First-principles data

r2SCAN+rVV10 gives the etch step (*Si)3Si• + Cl2(g) → (*Si)3SiCl + Cl(g) (the dangling bond taking Cl from Cl2) on H/Si(111) at a coverage of one H on every top-layer Si atom (1.15 nm² cell) (remark: other bonds change too; without the halogen atom's spin-orbit coupling) a zero-point correction ΔE_ZPE to the energy of reaction from isolated reactants to isolated products of 0.01 eV.
r2SCAN+rVV10 predicts that the etch step (*Ge)2SiCl2 + HCl(g) → (*Ge)SiCl3 + *GeH (HCl breaking the Si-Ge back bond; once the site has reacted with 1 HCl) on Si0.5Ge0.5(100)-(2×1), with one Cl on each dimer atom (at the Si that starts bonded to Cl at 2.05, Cl at 2.07, Ge at 2.40 and Ge at 2.41 Å, whose 2.41 Å bond breaks, 1.22 nm² cell) (remark: includes the strain of a crowded layer; one random arrangement of the alloy; other bonds change too) has a ZPE correction to the reaction energy (separated reactants → product) of 0.03 eV.
r2SCAN+rVV10 predicts that the reaction SiHCl(g) → SiHCl* (addition to dangling bonds; the Si atom bridges the two sites) at an atom of a step's edge and the lower terrace's nearest (bare Si and bare C) on otherwise H-covered 4H-SiC(000-1) with bilayer steps (2.62 nm² cell) has a zero-point energy correction to the reaction energy from the separated reactants to the product of 0.14 eV.
r2SCAN+rVV10 gives the reaction Ga(CH3)3(g) → Ga(CH3)2* + CH3* (dissociative adsorption; the two halves go to the two atoms of one dimer) at whichever two nearby dimer atoms give the lowest path (bare Ge and bare Ge) on clean Ge(001)-(2×1) (2.56 nm² cell) a zero-point energy correction to the reaction energy from the separated reactants to the product of 0.07 eV.
r2SCAN+rVV10 predicts that the reaction O-Hf(NEt2)3* + O → O-Hf(NEt2)2(NEtCHMe)* + OH (hydrogen abstraction by a radical; following O-H* + Hf(NEt2)4 → O-Hf(NEt2)3* + HNEt2; the grafted Hf is bonded to one O and one OH of the surface) on α-cristobalite SiO₂(101) with 4.9 Q3 silanols (single Si-OH) per nm² (1.63 nm² cell) has a difference in zero-point energy between the separated products and the separated reactants (products minus reactants) of -0.16 eV.
r2SCAN+rVV10 gives the etch step *Hf + *NH2 + HF(g) + HF(g) → *Hf-F + HF(g) + NH3(g) (HF turning NH2 into NH3, with a second HF as the proton's relay) on monoclinic HfO₂(001) after amination, with 3.8 bridging NH₂ and 3.8 bridging OH per nm² (1.06 nm² cell) (remark: the surface is metastable, as it has a lower form) a reaction ZPE change, ΔZPE_rxn (separated products minus separated reactants) of 0.00 eV.